With DFT (r2SCAN), we obtain for Na3ScPu2S6 (C2/m) an energy above hull of 12 meV/atom, a cohesive energy of 4.57 eV/atom, a density of 4.86 g/cm³ and a formation energy with spin-orbit coupling of -1.941 eV/atom.
With DFT (r2SCAN), we obtain for Sr2TaNb4O9 (P4/mmm, no. 123) an absorption of a small sphere in water (400 to 700 nm) of 20 μm²/μm³ and an absorption of a small sphere in water (700 to 1350 nm) of 8.0 μm²/μm³.
Calculations on Sr2ZnMnO2S2 (P3m1, no. 156) with r2SCAN shifted to the HSE06 gap yield an onset of direct absorption at 1 per μm of 3.65 eV, a calculated onset above band gap of 0.39 eV, an onset of direct absorption at 10 per μm of 3.96 eV, a direct absorption at 589 nm of 0.00 per μm and an efficiency of an ideal solar cell 0.5 μm thick by direct absorption of 1.0 %.
With r2SCAN+U, we obtain for nickel tantalate (NiTa2O6) (P42/mnm, no. 136) a distance to the next valence band of its spin of 0.07 eV.
Calculations on Sc6InP2S3 (C2/m, no. 12) with DFT (r2SCAN) yield a formation energy of -1.66 eV per atom.
Calculations on C18H16Br2N4 (P21/c, no. 14) with r2SCAN+rVV10 yield a distance to the next valence band of 0.00 eV.
With DFT (r2SCAN), we obtain for HfZr2Mn9 (P3m1) a mean Bader charge (Hf) of 1.15 e, a mean Bader charge (Zr) of 1.23 e and a mean Bader charge (Mn) of -0.40 e.
With DFT (r2SCAN), we obtain for AgCd(SO4)2 (C2/m, no. 12) a Curie Weiss temperature of -104 K.